{"formula": "O vacancy with added 2 H near the interface of Si4O5N2 on Si(001)", "case": "d_int = 0.3 Å (in a-Si₄O₅N₂, from interface #1)", "xc": "r2SCAN meta-GGA", "remark": "one site in one model; shallow levels aren't counted", "Fermi-level-independent charge state within the band gap of Si [e]": 0.00}
{"formula": "Si dangling bond (backed by three O) with P in place of the Si near the interface of SiO2 on Si(110)", "case": "d_int = 4.3 Å (in a-SiO₂, from interface #2)", "xc": "HSE06 hybrid DFT", "remark": "one site in one model; shallow levels aren't counted", "Fermi-level-independent charge state within the band gap of Si [e]": 0.00}